Simulation summary

Calculations on triclinic As1 Cs4 I2 Mg2 Sb1 in P1, triclinic with r2SCAN+rVV10 (remark: doubtful: it includes the strain energy of another functional's geometry) yield a mixing enthalpy with respect to Ima2 Cs₂MgAsI and Ima2 Cs₂MgSbI of -1.054 meV per atom.